{"compound": "HfZrV4", "space_group": "F-43m", "system": "neutral Zr-on-V antisite, 24-atom cell", "method": "r2SCAN", "electronic DOS in a window of about ±0.4 eV centered on the Fermi energy [states/eV per atom]": 1.733}
{"compound": "(010) monoclinic Li₂PtO₃ surface", "space_group": "C2/m, No. 12", "system": "13.5-Å-thick slab", "method": "OFR2", "remark": "doubtful: it includes the strain energy of another functional's geometry", "γ_surf [J m-2]": 2.88}
{"compound": "Sc4Ag2CuAl", "space_group": "R-3m", "system": "(11-20) surface, 7.1 Å film", "method": "HSE06", "electronic DOS in a window of about ±0.2 eV centered on the Fermi energy [states/eV per atom]": 0.648}
{"compound": "zircon ScVO₄", "system": "Cu-for-vanadium substitution (Cu_V), site fraction 1/8", "method": "HSE06", "cell parameter a [Å]": 6.771, "lattice constant c [Å]": 6.117, "average nearest-neighbor distance at the 4-coordinate dopant site [Å]": 1.739, "ΔV/V (per-atom volumes) [%]": 0.199}
{"compound": "GaAlS₃", "system": "neutral Ga antisite on the Al site (Ga_Al) in a sheet, vs. pure elements, 20 atoms/cell", "method": "MACE-MPA-0+D3(BJ) (machine-learned potential)", "E_form [eV]": 1.30}
{"compound": "rhombohedral RbInBiH", "space_group": "R3m, No. 160", "system": "neutral vacancy on the H sublattice (V_H), 32 atoms per supercell", "method": "PBEsol", "remark": "doubtful: the moment doesn't fit the electron count, so bands are partly filled on this k-mesh", "total spin moment per cell [μ_B]": 0.721, "largest atomic spin magnetic moment [μ_B]": 0.116}
{"compound": "monoclinic NbSnS₃Se", "space_group": "Pm, No. 6", "method": "rev-vdW-DF2", "electronic DOS in a window of about ±0.4 eV centered on the Fermi energy [states/eV per atom]": 0.361}
{"compound": "Ruddlesden-Popper K₃Zn₂F₇", "system": "Ca-for-K substitution (Ca_K) (12-fold site), site fraction 1/6", "method": "PBEsol", "energy of substitution [eV]": 0.06}
{"compound": "trigonal Hf₄S₄Se₃Te", "space_group": "P3m1, No. 156", "system": "As-for-S substitution (As_S) (site 1 of 4), site fraction 1/12", "method": "HSE06+D3(BJ)", "energy of substitution [eV]": 2.71}
{"compound": "cubic Rb₂PdH₆", "space_group": "Fm-3m, No. 225", "system": "neutral vacancy on the H sublattice (V_H), vs. pure elements, 36 atoms/cell", "method": "r²SCAN+D3(BJ)", "E_form [eV]": 0.99}
{"compound": "Ni2H", "space_group": "P-3m1", "system": "neutral H vacancy, 27-atom cell, Ni-rich", "method": "r²SCAN+rVV10", "E_form [eV]": 0.22}
{"compound": "(001) pyrite-type FeTe₂ surface", "system": "9.3-Å-thick slab", "method": "r²SCAN+rVV10", "ionization potential [eV]": 4.93}
{"compound": "cubic Zn₃PbS₄", "space_group": "Pm-3m, No. 221", "method": "SCAN", "remark": "doubtful: it includes the strain energy of another functional's geometry", "ΔH_mix relative to PbS (Fm-3m) and ZnS (Fm-3m) [meV per atom]": 190.6}
{"compound": "Cu₂P", "system": "slab model of the (111) surface, ca. 12 Å thick", "method": "HLE17", "electronic DOS in a window of about ±0.2 eV centered on the Fermi energy [states/eV per atom]": 0.440}
{"compound": "(101) tetragonal CaZr₄Zn₅ surface", "space_group": "P4/mmm, No. 123", "system": "6.6-Å-thick slab", "method": "r2SCAN", "γ_surf [J m-2]": 1.74}
{"compound": "tetragonal Ta₃Pt₄", "space_group": "I4/mmm, No. 139", "method": "WC", "remark": "doubtful: it includes the strain energy of another functional's geometry", "E_form [eV/atom]": -0.67}
{"compound": "cubic HfPtNiZn", "space_group": "F-43m, No. 216", "system": "neutral Zn antisite on the Pt site (Zn_Pt), vs. pure elements, 32 atoms/cell", "method": "r²SCAN+SOC", "E_form [eV]": 1.64}
{"compound": "(11-20) rhombohedral LaPdAuIn surface", "space_group": "R3m, No. 160", "system": "9.4-Å-thick slab", "method": "MS1", "remark": "doubtful: it includes the strain energy of another functional's geometry", "γ_surf [J m-2]": 0.98}
{"compound": "hexagonal ZrPtGe", "space_group": "P6₃mc, No. 186", "method": "r2SCAN", "electronic DOS in a window of about ±0.2 eV centered on the Fermi energy [states/eV per atom]": 0.237}
{"compound": "Heusler NbRu₂Al", "system": "Li-for-Nb substitution (Li_Nb), with 25% lithium", "method": "MN12-SX", "electronic DOS in a window of about ±0.4 eV centered on the Fermi energy [states/eV per atom]": 0.394}
{"compound": "trigonal YScCu₂O₄", "space_group": "P-3m1, No. 164", "system": "S-for-O substitution (S_O) (site 2 of 2), site fraction 1/16", "method": "r2SCAN", "calculated maximum gap around the Fermi energy [eV]": 2.466, "calculated HOMO-LUMO energy gap ΔE_HL [eV]": 2.466}
{"compound": "In4GeS3", "space_group": "Pmmn", "system": "(100) surface, 8.3 Å film", "method": "r²SCAN+SOC", "electronic DOS in a window of about ±0.2 eV centered on the Fermi energy [states/eV per atom]": 0.384}
{"compound": "tetragonal YScZn₆", "space_group": "P4/mmm, No. 123", "system": "neutral vacancy on the Zn sublattice (V_Zn) (next to 2 Sc, 4 Y and 8 Zn), vs. pure elements, 32 atoms/cell", "method": "r²SCAN+SOC", "E_form [eV]": 1.79}
{"compound": "Ti4IrAu", "space_group": "P4/mmm", "system": "(110) surface, 8.6 Å film", "method": "PBEsol", "electron work function [eV]": 4.11}